Calculated properties

Al₃Zr (zirconium trialuminide) (Pm3̄m, #221), Zr vacancy defect / r2SCAN + dilute-defect thermodynamics with r2SCAN vibrations (remark: this method missed its lab check on diffusion in compounds) / log10 of the equilibrium concentration per lattice site at 400 °C (stoichiometric crystal): -5.7 / log10 of the equilibrium concentration per lattice site at 400 °C (0.2 at.% excess Al): -2.6 / log10 of the equilibrium concentration per lattice site at 400 °C (0.2 at.% excess Zr): -8.9
zinc-blende aluminum arsenide, substitutional H on the As site, charge state +2, off-center H, free-carrier scattering neglected, defect concentration 1×10²⁰ cm⁻³ / PBEsol (partly with r2SCAN force constants) + T-matrix and Boltzmann transport (remark: the same calculation in r2SCAN missed its lab check on dopants that give free carriers; the defect's scattering is probably a little low) / mean phonon-defect scattering rate from the force-constant change alone (0.5 THz): 0.15 ns⁻¹ / mean phonon-defect scattering rate from the force-constant change alone (1 THz): 3.5 ns⁻¹ / mean phonon-defect scattering rate from the force-constant change alone (1.5 THz): 74 ns⁻¹ / mean phonon-defect scattering rate from the force-constant change alone (2 THz): 130 ns⁻¹ / mean phonon-defect scattering rate from the force-constant change alone (3 THz): 98 ns⁻¹ / mean phonon-defect scattering rate from the force-constant change alone (4 THz): 99 ns⁻¹
amorphous Al2O3 with 7.2 OH per nm², reaction [C2H5O]* + Hf(NMe2)4 → NMe2* + [C2H5O]Hf(NMe2)3 (Hf(NMe2)4 = tetrakis(dimethylamido)hafnium) at a full inhibitor layer of ethanol (bound by EtOH + OH* → C2H5O* + H2O; 5.4 per nm²), 1.11 nm² cell, gas at 10 Pa / transition-state theory on rev-vdW-DF2//r2SCAN+rVV10 (remark: not checked against measurements; from a constrained structure, not a true saddle; one patch of a glass that a learned potential made; the products lie above the transition state; the slab has a lower form; with estimated vibrations) / Arrhenius activation energy of the reaction from the adsorbed state (250 °C): 1.26 eV / log10 of the rate constant of the reaction from the adsorbed state in s⁻¹ (250 °C): -2.3 / log10 of the reaction probability per collision (250 °C): -15.9
pristine CoSi₂(111) terminated by a complete Si–Co–Si triple layer, N atom (in C3H10AlN; bonded to 3 C and Al) of reacted AlH3(NMe3) (split into C3H11AlN (on Co and Si) and H (on Co)), surface concentration Γ = 0.91 nm⁻² / PBEsol ΔSCF on r2SCAN+rVV10 geometries (remark: not checked against measurements; other products may be lower; the hole is probably overscreened in this small cell) / core-level N 1s binding-energy shift (relative to N bonded to 3 C and Al in gaseous AlH3(NMe3), after adding the adsorbate-free surface's work function): -0.03 eV
a shorted capacitor of polar (Pca21) Hf0.5Zr0.5O2 (001) between O-ended IrO2(100) electrodes, 8 cation planes thick, ordered alloy, rutile IrO2 strained to fit the film, abrupt single-domain model, polarization counted from cubic fluorite, polarized from bottom to top, with one O moved from the film's outermost layer into the electrode at the top interface, one per 79 Å², neutral cell / spin-polarized r2SCAN+rVV10 on geometries relaxed without spin (remark: not checked against measurements; an electrode reconstructed; an unfinished lab check has two electrodes in the wrong order; the film became distorted at an interface) / energy to move that O into the electrode: 5.29 eV
Zn-Si co-doped h-BN-like AlN (12.5% Zn, 12.5% Si of cation sites), constrained to be planar, 0 GPa, Al₃₆Zn₆Si₆N₄₈ quasirandom supercell, single configuration / r2SCAN+rVV10 / effective coordination number of N: 4.4 / mean bond length of N: 1.929 Å
amorphous In-Ga-Zn oxide (In:Ga:Zn = 3:1:2), 11 O atoms (those within 4 Å of the defect) at an O vacancy (charge +2; the missing O was bonded to 3 In; nearest metals In at 2.1 Å, In at 2.2 Å, In at 2.6 Å, In at 2.7 Å and Zn at 3.6 Å) / r²SCAN (remark: not checked against measurements; a learned potential made the glass; without the cell's charged background, about 0.2 eV higher per unit of positive charge) / mean initial-state O 1s binding-energy shift (relative to the same atoms without the defect): 0.21 eV
CdTe (cadmium telluride) (F4̄3m, #216), [110] tensile deformation with full transverse and shear relaxation / RPBE (remark: the same calculation in r2SCAN missed its lab check) / ideal tensile strength (first peak of the true stress): 4.53 GPa